Simulation summary

According to r2SCAN meta-GGA, the 11 non-hydroxyl O atoms (those within 4 Å of the defect) at interstitial H (charge -1; as a hydroxyl; nearest metals Zn at 2.4 Å, Zn at 2.6 Å, In at 2.8 Å, Zn at 3.2 Å and In at 3.3 Å) in low-density a-InGaZnO4 model with ρ = 5.53 g·cm⁻³ (remark: not checked against measurements; a learned potential made the glass; metals trap two of the electrons, and in HSE06 such forms are almost never as stable as charge +1; without the cell's charged background, about 0.2 eV higher per unit of positive charge) has a mean initial-state ΔEB(O 1s) relative to the same atoms with no defect of -0.01 eV.